Computed values

At the transition-state theory on r²SCAN+rVV10 level, bis(ethylcyclopentadienyl)ruthenium adsorbed on a full inhibitor layer of ethanethiol (bound by EtSH → C2H5S* + ½ H2; 6.3 per nm²), less one molecule per cell, on bare Ru(0001) (1.57 nm² cell, gas at 10 Pa) (remark: not checked against measurements; with estimated vibrations) shows a log10 of the fractional coverage of physisorbed or chemisorbed intact molecules in equilibrium with the gas at 250 °C, not counting reactions of -8.9.
According to transition-state theory on ωB97M-V//r²SCAN+rVV10, MoO2Cl2 adsorbed on a full inhibitor layer of CF3COOH (bound by CF3COOH + OH* → C2O2F3* + H2O; 3.6 per nm²) on amorphous Al2O3 with 7.2 OH per nm² (1.11 nm² cell, gas at 10 Pa) (remark: not checked against measurements; one patch of a glass that a learned potential made; the slab has a lower form; with estimated vibrations) has a log10 of the fractional coverage of physisorbed or chemisorbed intact molecules in equilibrium with the gas at 400 °C, not counting reactions of -7.9.
At the transition-state theory on r²SCAN+rVV10 level, tricarbonyl(trimethylenemethane)ruthenium adsorbed on a full inhibitor layer of 1,2,4-triazole (bound by triazole + OH* → C2H2N3* + H2O; 3.4 per nm²) on OH-terminated amorphous SiO₂ (4.1 OH nm⁻²) (1.45 nm² cell, gas at 10 Pa) (remark: not checked against measurements; one patch of a glass that a learned potential made; the slab has a lower form; with estimated vibrations) shows a log10 of the fractional coverage of physisorbed or chemisorbed intact molecules in equilibrium with the gas at 250 °C, not counting reactions of -8.7.
At the transition-state theory on ωB97M-V//r²SCAN+rVV10 level, HfI4 adsorbed on OH-terminated amorphous TiO₂ (4.1 OH nm⁻²) (1.46 nm² cell, gas at 10 Pa) (remark: not checked against measurements; one patch of a glass that a learned potential made) shows a log10 of the fractional coverage of physisorbed or chemisorbed intact molecules in equilibrium with the gas at 250 °C, not counting reactions of 0.0.
At the transition-state theory on HSE06-D3(BJ)//r²SCAN+rVV10 level, aniline adsorbed on amorphous Si3N4 with 4.3 NH2 and 4.3 NH per nm² (1.16 nm² cell, gas at 10 Pa) (remark: not checked against measurements; one patch of a glass that a learned potential made; the reference surface relaxed to a lower form; the slab has a lower form) shows a log10 of the fractional coverage of physisorbed or chemisorbed intact molecules in equilibrium with the gas at 250 °C, not counting reactions of -4.4.
At the transition-state theory on optB88-vdW//r²SCAN+rVV10 level, (cyclopentadienyl)tris(dimethylamido)hafnium adsorbed on a full inhibitor layer of 1,2,4-triazole (bound by triazole → C2H2N3* + ½ H2; 5.4 per nm²) on bare Cu(111) (1.48 nm² cell, gas at 10 Pa) (remark: not checked against measurements; with estimated vibrations) shows a log10 of the fractional coverage of physisorbed or chemisorbed intact molecules in equilibrium with the gas at 250 °C, not counting reactions of -0.2.
According to transition-state theory on optB88-vdW//r²SCAN+rVV10, dicarbonyl(methylcyclopentadienyl)(nitrosyl)molybdenum adsorbed on a full inhibitor layer of acetylacetone (enol) (bound by Hacac → C5H7O2* + ½ H2; 3.3 per nm²) on clean Mo(110) (1.54 nm² cell, gas at 10 Pa) (remark: not checked against measurements; with estimated vibrations) has a log10 of the fractional coverage of physisorbed or chemisorbed intact molecules in equilibrium with the gas at 250 °C, not counting reactions of -7.4.
According to transition-state theory on optB88-vdW//r²SCAN+rVV10, (cyclopentadienyl)tris(dimethylamido)hafnium adsorbed on a full inhibitor layer of pyrrole (bound by pyrrole → C4H4N* + ½ H2; 4.7 per nm²) on bare W(110) (1.48 nm² cell, gas at 10 Pa) (remark: not checked against measurements; with estimated vibrations) has a log10 of the fractional coverage of physisorbed or chemisorbed intact molecules in equilibrium with the gas at 250 °C, not counting reactions of -3.9.
According to transition-state theory on optB88-vdW//r²SCAN+rVV10, dicarbonyl(cyclopentadienyl)(ethyl)ruthenium adsorbed on amorphous HfO2 with 6.7 OH per nm² (1.19 nm² cell, gas at 10 Pa) (remark: not checked against measurements; one patch of a glass that a learned potential made) has a log10 of the fractional coverage of physisorbed or chemisorbed intact molecules in equilibrium with the gas at 250 °C, not counting reactions of -4.1.
According to transition-state theory on optB88-vdW//r²SCAN+rVV10, bis(ethylcyclopentadienyl)ruthenium adsorbed on a full inhibitor layer of benzotriazole (bound by benzotriazole → C6H4N3* + ½ H2; 5.0 per nm²), less one molecule per cell, on bare TiN(100) (1.78 nm² cell, gas at 10 Pa) (remark: not checked against measurements; with estimated vibrations) has a log10 of the fractional coverage of physisorbed or chemisorbed intact molecules in equilibrium with the gas at 250 °C, not counting reactions of -7.3.
According to transition-state theory on rev-vdW-DF2//r²SCAN+rVV10, trichloro(cyclopentadienyl)hafnium adsorbed on hydroxylated monoclinic ZrO2(-111), with 4.5 bridging OH per nm² (1.33 nm² cell, gas at 10 Pa) (remark: not checked against measurements; includes a rearrangement of the surface) has a log10 of the fractional coverage of physisorbed or chemisorbed intact molecules in equilibrium with the gas at 250 °C, not counting reactions of 0.0.